an N dangling bond (backed by two Si) near the interface of Si3N4 on the polar faces of GaN, 1.8 Å into the amorphous Si3N4 from interface 2, the N face, (000-1), of GaN against Si3N4, total charge +1, reaction: among the atoms of N-H + H on an anion, a step that breaks N-H, N-Si and N-H and forms N-H, N-Si and N-H; HISS (remark: one path at one site in one model; a more direct path may be much lower; more than one step, with one saddle converged; not checked against measurements); energy of the transition state measured from the separated neutral dangling bond, H2 gas molecule and hole at the top of the GaN valence band -3.44 eV
the gas-phase abstraction SiH(CH3)3 + O → Si(CH3)3 + OH; ωB97X-D3(BJ); entropy change from separated reactants to the triplet-path TS at 298 K and 1 bar -97.9 J/(mol K); zero-point vibrational energy (ZPVE) contribution to the enthalpy of activation from the isolated reactants on the triplet surface -7.2 kJ mol⁻¹
gas-phase reaction Zr(MeCp)2Me(OMe) + HF → Zr(MeCp)2F(OMe) + CH4; PBE0-D3(BJ) (remark: not checked against measurements); ΔH_298K for the reaction -202.1 kJ mol⁻¹; molar reaction entropy Δ_rS_m at 298 K and 1 bar 2 J/(mol K)
α-cristobalite SiO2(101) with 4.9 single silanols per nm², etch step (*O)2(*S)SiF + HF(g) → (*O)(*S)SiF2 + *OH (HF breaking the Si-O back bond; S in place of one of the site's O neighbours), 1.63 nm² cell; r2SCAN+rVV10 (remark: not checked against measurements); energy of adsorption before the reaction step (negative if bound) -0.73 eV; product energy with respect to the separated reactants 0.03 eV; minimum ΔE_rxn over the sites sampled (separated reactants → product) -0.34 eV
amorphous In-Ga-Zn-O (In:Ga:Zn = 1:3:6), Zn atom (bonded to 4 O; 3.08 Å from the defect) at an O vacancy (charge 0; the missing O was bonded to 1 Ga and 3 Zn; nearest metals Zn at 2.1 Å, Zn at 2.1 Å, Zn at 2.5 Å, Ga at 2.6 Å and Ga at 3.1 Å); r²SCAN (remark: not checked against measurements; a learned potential made the glass; with the core hole its sign may differ); ΔEB(Zn 1s, initial state) with respect to the pristine-film Zn average 0.12 eV; initial-state Zn 1s core-level shift (CLS) from the same atom's binding energy in the pristine structure 0.03 eV
*CH3NHCH2 → *CH3NHCH + *H over Co(0001); rev-vdW-DF2 (remark: this method missed its lab check); forward activation barrier from the adsorbed reactant 0.48 eV
gas-phase reaction TaCl3(NMe2)2 → TaCl2(NMe2)2 + Cl; ωB97M-V//PBE0-D3(BJ); bond dissociation enthalpy at 298 K 369.7 kJ mol⁻¹; reaction Gibbs energy, ΔrG, at T = 298 K and p = 1 bar 330 kJ mol⁻¹; reaction Gibbs energy, ΔrG, at T = 500 K and p = 1 bar 303 kJ mol⁻¹; reaction Gibbs energy, ΔrG, at T = 700 K and p = 1 bar 276 kJ mol⁻¹
(110) face of bare molybdenum, ordered monolayer of the sulfonic acid C18H38O3S (R-SO3H → RSO3* + ½ H2, R = octadecyl), areal density 4.77 nm⁻², 1-molecule supercell; r2SCAN+rVV10 on rev-vdW-DF2 geometries (remark: this kind of calculation missed its lab check; such changes were mostly too negative); work-function modification Δϕ due to the coating -3.15 eV
InO⁻ + OH channel of dissociative attachment to InO(OH) in the gas phase; PBE0-D3(BJ)//ωB97X-D3(BJ) (remark: not checked against measurements); thermochemical threshold Eth(0 K) 0.78 eV
zinc-blende GaP [F-43m], Co on Ga's site; r2SCAN with HSE06 band edges (remark: such peaks were too low in GaN; this method missed its lab check on levels); PL peak position for radiative hole capture by the -2 charge state 1.72 eV
aqueous cleavage of the Si-O bond of SiH-O at a corner of the cage Si4O6, whose other corners bear H (a cluster model of hydrogen silsesquioxane) by HF with H3O⁺, associative route in 1 M pre-associated etchant with 3 extra explicit solvent waters; ωB97M-V/C-PCM//B3LYP-D4 (remark: this method missed its lab check); free energy of the pre-reaction complex with respect to the isolated reactants at 25 °C 39.2 kJ mol⁻¹; G_rel of the Si–F bond-forming, H-transfer transition state TS1 (25 °C, zero at separated reactants) 59.7 kJ mol⁻¹; free energy ΔG of the reaction intermediate referenced to infinitely separated reactants (adduct, 25 °C) 57.8 kJ mol⁻¹; ΔG(separated reactants → product complex) at 25 °C -52.8 kJ mol⁻¹
sublimation Zn2(C11H17)2(s) → Zn2(C11H17)2(g) (C11H17 has SMILES CCc1c(C)c(C)[c-](C)c1C), P-1 molecular crystal with 2 formula units in the primitive unit cell; r2SCAN+rVV10//rev-vdW-DF2 (remark: the same calculation in rev-vdW-DF2 missed its lab check on differences between like compounds); E_sub (no ZPE or thermal corrections) 151.0 kJ mol⁻¹; heat of sublimation at 298 K (approximated as static energy − 2RT) 146.0 kJ mol⁻¹
amorphous In-Ga-Zn-O (In:Ga:Zn = 3:2:1), O atom (bonded to 2 In and 1 Ga; 2.87 Å from the defect) at an O vacancy holding two H (charge 0; as two H on metals; the missing O was bonded to 2 In, 1 Ga and 1 Zn; nearest metals Zn at 1.9 Å, Ga at 2.1 Å, In at 2.5 Å, In at 3.1 Å and In at 3.6 Å); HSE06 on r2SCAN geometries (remark: such values missed their lab check; a learned potential made the glass); nuclear quadrupole coupling constant C_Q of ¹⁷O 5.36 MHz
clean Si(001)-2×1, band of the antisymmetric deformation of GeH3 bonded to Ge (2 modes per cell) at the reacting site after the step GeH4(g) → GeH3* + H* (at neighbouring atoms of two dimers in one row (bare Si and bare Ge)), 2.4 nm² cell; PBEsol (remark: not checked against measurements; the product may have lower forms); per-cell infrared absorption intensity for light polarized normal to the surface 0.4 km/mol
gas-phase reaction Ru2Cl4(CO)6 → 2 RuCl2(CO)3; RPBE//PBE0-D3(BJ) (remark: not checked against measurements); ΔH_diss at 298 K 104.9 kJ mol⁻¹
V_O defect in the interface region of a-Al2O3 on a-InGaZnO4, distance to interface 1 = 0.2 Å, in a-InGaZnO4, nearest neighbors 1 × Al, 1 × Ga, 1 × Zn; HSE06 (remark: one site in one model); net spin magnetic moment in charge state +1 1 Bohr magnetons; smallest Ga-Al spacing across the vacancy for defect charge +1 3.01 Å; largest Hirshfeld-projected spin on any one atom, an Ga atom, charge state +1 0.39 Bohr magnetons
amorphous HfO2 surface bearing 6.7 OH groups per nm², reaction O-[C3H9Si]* + Hf(NMe2)4 → O-Hf(NMe2)3* + [C3H9Si]NMe2 (Hf(NMe2)4 = tetrakis(dimethylamido)hafnium) at a full inhibitor layer of chlorotrimethylsilane (bound by SiMe3Cl + H* → SiC3H9* + HCl; 2.5 per nm²), 1.19 nm² supercell; HSE06-D3(BJ)//r2SCAN+rVV10 (remark: not checked against measurements; an unconfirmed saddle; one patch of a glass that a learned potential made; other bonds change too); transition-state energy relative to the separated reactants 0.89 eV; Ea from the adsorbed state 1.92 eV
splitting of the silicon–nitrogen bond of Si(OH)2-NH in the Si(OH)2NH(SiH2NH) ring, a molecular model of silicon nitride, on reaction with HF2⁻ in water, plus 3 explicit H2O, etchant conc. 1 M, proceeding directly with no adduct on a path other than the lowest found; ωB97M-V/C-PCM//B3LYP-D4 (remark: this method missed its lab check; ωB97M-V's Si-N barriers are far below those from measured etch rates); activation free energy at 25 °C (largest rise from the reactants or any earlier minimum) 55.2 kJ mol⁻¹
the reaction Ti(NH2)F4* → Ti(NH2)F3* + F* on N/Ti-terminated TiN(100); optB88-vdW//rev-vdW-DF2 (remark: this method puts whole depositions too far uphill); reaction energy for separately adsorbed reactants and products -0.10 eV
bare Rh(111), surface Rh atom (bonded to 9 Rh, and to Cl of the adsorbate; level with the adsorbate-free surface's top heavy atom; one of 5 alike) beside reacted SiCl4 (split into Cl3Si (on Rh) and Cl (on Rh)), coverage 1.01 per nm²; r2SCAN on r2SCAN+rVV10 geometries (remark: other products may be lower); Bader charge on Rh in the ground state 0.07 e; Bader charge on Rh in the core-hole state, including the charge of the hole -0.05 e; difference between the highest and lowest initial-state Rh 3d5/2 shifts of like atoms 0.10 eV
amorphous In-Ga-Zn-O (In:Ga:Zn = 4:2:3), O atom (bonded to 1 Ga and 2 Zn; 2.40 Å from the defect) at interstitial H (charge -1; as a hydroxyl; nearest metals Zn at 2.4 Å, Zn at 2.4 Å, Ga at 2.5 Å, Zn at 2.6 Å and Ga at 2.8 Å); HSE06 on r2SCAN geometries (remark: such values missed their lab check; a learned potential made the glass; it may ionize in a larger cell; metals trap two of the electrons, and in HSE06 such forms are almost never as stable as charge +1); nuclear quadrupole coupling constant C_Q of ¹⁷O 5.99 MHz
amorphous HfO2 on amorphous In3GaZn2O8, O atom (bonded to 1 H at 0.96 Å, 1 Zn at 2.14 Å and 2 Hf at 2.15 to 2.76 Å; bonded to the added H; 1.0 Å into the amorphous HfO2 from the interface) at interstitial H (charge +1; 0.2 Å into the amorphous HfO2 from the interface) in a stack; HSE06 (remark: one small model of the interface); O IAO charge (ground state) -0.88 e
(0001) face of AlN with three quarters of its outermost aluminum atoms bound to NH2 and the remainder to NH3, O atom (in CHO2, which has no bond to the surface; bonded to C; accepting 2 H bonds from N; one of 2 alike) of reacted HCOOH (split into CHO2 (with no bond to the surface) and H (on N)), coverage = 1.00/nm2; HSE06 ΔSCF on r2SCAN+rVV10 geometries (remark: its lab check passed, but had no case like this; the slab has an unscreened polarization field; the slab's own field lowers the top's lines by roughly 0.55 eV against the substrate's; other products may be lower); EB(O 1s) (adsorbate-free surface E_vac = 0, calibrated to one experimental line) 534.69 eV
phosphosilicate glass (PSG) with P:Si = 1:8 (Si32P4O74 model), reaction P=O + NH3 → P(NH2)-OH of one molecule with one P=O bond, at one 1.45 Å bond picked for a low transition state and for a low product, with the attacked P bonded to 4 O, and the double bond's O to 1 P, with the molecule beside it, before it reacts; r2SCAN+rVV10 (remark: the glass is a bond-switching model; other bonds change too); Bader charge on the attacked P atom 3.77 e; net Bader charge on the double-bond oxygen -1.46 e; Bader charge on the N atom of the molecule -1.42 e; Bader charge on the transferred H atom 0.49 e
one indium atom on an unsupported 1T-ZrS2 monolayer with two sulfur vacancies, one on each side, at the closest possible distance; r2SCAN+rVV10 (remark: not checked against measurements; the empty opening is metastable; assumes that the spin changes freely); cross-layer diffusion barrier starting at the landing site 1.40 eV
4H-SiC (P63mc) with Sb on 6.25% of the C sites (3.0×10²¹ cm⁻³), periodic array of neutral dopants, site beside 4 Si (hexagonal), at the undoped r2SCAN lattice, site symmetry 3m, no spin-orbit coupling; LAK on r2SCAN geometries (remark: not checked against measurements; another form is close in energy, and other methods may prefer it; the valence band edge is ill-defined); calculated mean energy of the second-lowest majority-spin impurity band in the gap (above the valence band edge) 1.02 eV; calculated bottom of the second-lowest majority-spin impurity band in the gap (above the valence band edge) 0.060 eV; calculated top of the second-lowest majority-spin impurity band in the gap (above the valence band edge) 1.87 eV; filling of the second-lowest majority-spin impurity band in the gap 100 %; share on Sb of the second-lowest majority-spin impurity band in the gap 43 %; projected weight on the antimony dopant's neighbours of the second-lowest majority-spin impurity band in the band gap 20 %
As-substituted SnO2 (P42/mnm, Sn-site dopant fraction x = 4.17%, N_As = 1.1×10²¹ cm⁻³), periodic dopants in charge state q = 0, undoped lattice parameters from r2SCAN, w/o SOC; LAK on r2SCAN geometries (remark: not checked against measurements); calculated EC − EV of the undoped host 2.197 eV
gas-phase reaction RuBr → Ru + Br; PBE0-D3(BJ) (remark: spin-orbit coupling is treated only roughly); R(Ru-Br_LG) in the reactant, LG = leaving group 2.391 Å; sum of Wiberg-Mayer bond orders to the leaving ligand 0.88; compliance-based force constant of the bond that breaks 175 N/m; total Bader charge of the departing ligand in the reactant complex -0.51 e; non-ZPE-corrected dissociation energy to fragments in their unrelaxed geometries 313 kJ mol⁻¹
[Ti(C2H3O3)(OH)3(H2O)] (solvent: water), distorted octahedral, singlet, ligand bound by 1 alcohol OH and 1 carboxyl O, protonated at coordinated alcohol O; ligand, in any protonation state: glycolate; ωB97M-V/SMD//B3LYP-D4 with no outer waters; HOMO level -10.520 eV; lowest unoccupied molecular orbital (LUMO) energy (state may be diffuse) 0.492 eV; solvation free energy (continuum model) -186.3 kJ mol⁻¹; net dipole moment 14.25 D
α-aluminum oxide [R-3c], nearest-neighbor Ge_{Al}–H_{i} pair, charge +1, spin 1/2, about C1 symmetry, nucleus: O with 3 Al at 1.85 to 1.99 Å and 1 Ge at 1.93 Å, 1.93 Å from the atom with the most spin; PBEsol on HSE06 geometries (remark: this charge is never the stable one); ¹⁷O Fermi contact term -129 MHz; ¹⁷O dipolar hyperfine coupling T (A∥ = a_iso + 2T) -19.3 MHz; Voronoi spin population of the atom 0.122 electrons
splitting of Ir(PF3)3* into Ir(PF3)2* + PF3* on the mixed aluminum/iridium-terminated IrAl(110) surface; rev-vdW-DF2 (remark: this method missed its lab check; a lower path, on which other bonds change too, may exist); forward activation barrier from the adsorbed reactant 0.75 eV
F⁻ + IrF3⁺ ion-pair channel of gas-phase IrF4 under electron impact; PBE0-D3(BJ)//ωB97X-D3(BJ) (remark: not checked against measurements; includes a large, rough spin-orbit shift; a ground state's spin is unsure); thermochemical threshold Eth(0 K) 11.38 eV